Calculated properties

monoclinic ordered Hf0.5Ti0.5CoB3 in C2/m, #12, at 10 gigapascals; DFT (r2SCAN); mean density of states in a window of roughly ±0.4 eV centred on EF 0.218 states/eV per atom
hexagonal ZrTe2 (zirconium(IV) telluride) in P6_3/mmc, #194; rev-vdW-DF2; calculated bandgap 0.0 eV